Computed values

1. gaseous Ru(PF3)3, name: tris(trifluorophosphine)ruthenium: ωB97M-V//ωB97X-D3(BJ) (remark: a ground state's spin is unsure) singlet-to-triplet electronic energy change 0.06 eV
2. gaseous Mo(PhEt)(CO)2, name: dicarbonyl(ethylbenzene)molybdenum: B2GP-PLYP-D3(BJ)//ωB97X-D3(BJ) singlet-to-triplet electronic energy change 0.59 eV
3. gaseous RhCl2(OH), name: dichloro(hydroxo)rhodium: ωB97M-V//ωB97X-D3(BJ) (remark: a ground state's spin is unsure) singlet-to-triplet electronic energy change 0.12 eV
4. gaseous MoO2(NEtMe)⁻, singlet, anion of: (ethylmethylamido)dioxomolybdenum: ωB97M-V//ωB97X-D3(BJ) singlet-to-triplet electronic energy change 0.34 eV
5. gaseous Ru(PF3)4, name: tetrakis(trifluorophosphine)ruthenium: PBE0-D3(BJ)//ωB97X-D3(BJ) singlet-to-triplet electronic energy change 0.36 eV
6. gaseous IrH2⁻, singlet, anion of: iridium dihydride: ωB97M-V//ωB97X-D3(BJ) (remark: a ground state's spin is unsure) singlet-to-triplet electronic energy change -0.03 eV
7. gaseous RuI(CO)2⁺, singlet, cation of: dicarbonyliodoruthenium: PBE0-D3(BJ)//ωB97X-D3(BJ) singlet-to-triplet electronic energy change 0.35 eV
8. gaseous Ir(C2H4)(CO)⁺, singlet, cation of: carbonyl(ethylene)iridium: ωB97M-V//ωB97X-D3(BJ) singlet-to-triplet electronic energy change 0.25 eV
9. gaseous Cu(OAc)2⁺, singlet, cation of: bis(acetato)copper: r2SCAN-D4//ωB97X-D3(BJ) singlet-to-triplet electronic energy change 1.33 eV
10. gaseous Mo(CO)(NO)⁻, singlet, anion of: carbonyl(nitrosyl)molybdenum: B2GP-PLYP-D3(BJ)//ωB97X-D3(BJ) (remark: the triplet is spin-contaminated, so the true gap may differ much) singlet-to-triplet electronic energy change 1.22 eV
11. gaseous MoCpH(CO), name: carbonyl(cyclopentadienyl)hydridomolybdenum: PBE0-D3(BJ)//ωB97X-D3(BJ) singlet-to-triplet electronic energy change 0.14 eV, quintet-state electronic energy relative to the singlet state 0.13 eV
12. gaseous PtBr3⁻, singlet, anion of: platinum tribromide: PBE0-D3(BJ)//ωB97X-D3(BJ) singlet-to-triplet electronic energy change 0.30 eV
13. gaseous Ta(O)Me, name: methyloxotantalum: r2SCAN-D4//ωB97X-D3(BJ) singlet-to-triplet electronic energy change 0.06 eV
14. gaseous AlMe2(AsH3)⁻, singlet, anion of: (arsine)dimethylaluminium: PBE0-D3(BJ)//ωB97X-D3(BJ) singlet-to-triplet electronic energy change 0.32 eV
15. gaseous WO2Me⁻, singlet, anion of: methyldioxotungsten: PBE0-D3(BJ)//ωB97X-D3(BJ) singlet-to-triplet electronic energy change 0.23 eV
16. gaseous IrF2Cl2⁺, singlet, cation of: dichlorodifluoroiridium: r2SCAN-D4//ωB97X-D3(BJ) (remark: a ground state's spin is unsure) singlet-to-triplet electronic energy change -0.06 eV, quintet-state electronic energy relative to the singlet state 0.03 eV
17. gaseous Ta(NH2)3, name: triamidotantalum: B2GP-PLYP-D3(BJ)//ωB97X-D3(BJ) singlet-to-triplet electronic energy change 0.27 eV
18. gaseous TiCp(OMe)2⁻, singlet, anion of: (cyclopentadienyl)dimethoxotitanium: PBE0-D3(BJ)//ωB97X-D3(BJ) (remark: a ground state's spin is unsure; more diffuse functions might bind the anion more; the ion is at best metastable) singlet-to-triplet electronic energy change -0.11 eV
19. gaseous Rh(dmae)2⁺, singlet, cation of: bis(2-dimethylaminoethoxo)rhodium: r2SCAN-D4//ωB97X-D3(BJ) singlet-to-triplet electronic energy change 0.06 eV
20. gaseous TaF2Cl2⁻, singlet, anion of: dichlorodifluorotantalum: ωB97M-V//ωB97X-D3(BJ) singlet-to-triplet electronic energy change 0.28 eV
21. gaseous IrF3Cl⁺, singlet, cation of: chlorotrifluoroiridium: ωB97M-V//ωB97X-D3(BJ) (remark: a ground state's spin is unsure) singlet-to-triplet electronic energy change 0.08 eV, quintet-state electronic energy relative to the singlet state 0.23 eV
22. gaseous MoCl4(NEt2)⁺, singlet, cation of: tetrachloro(diethylamido)molybdenum: PBE0-D3(BJ)//ωB97X-D3(BJ) (remark: the ion is at best metastable) singlet-to-triplet electronic energy change 0.44 eV
23. gaseous RhBr4⁺, singlet, cation of: rhodium tetrabromide: r2SCAN-D4//ωB97X-D3(BJ) singlet-to-triplet electronic energy change 1.11 eV, quintet-state electronic energy relative to the singlet state 1.17 eV
24. gaseous RuCl2Br2, name: dibromodichlororuthenium: B2GP-PLYP-D3(BJ)//ωB97X-D3(BJ) singlet-to-triplet electronic energy change 0.32 eV, quintet-state electronic energy relative to the singlet state 0.33 eV